crystal	symmetry	functional	mean atomic volume [Å3/atom]
YNi2Ga3 intermetallic	P6/mmm	r2SCAN	15
KBiTi2O6	Amm2	r2SCAN	12